* K2Al2SeSTe2 (C2): AM05 (remark: doubtful: it includes the strain energy of another functional's geometry) energy of mixing from KAlSTe and KAlSeTe in the I212121 structure -1.286 meV/atom